DFT results

ZrSi2N4 (P21/m) / PBEsol (remark: doubtful) / hole mass (harmonic mean over directions) 1.480 m_e